Calculated properties

In2Ga2S3Se (space group P3m1) by PET-MAD-S 1.6+D3(BJ) (machine-learned potential) → E_form -0.74 eV/atom
Mg5Se3Te2 (space group R3m, No. 160) by LDA → calculated Eg (direct) 1.484 eV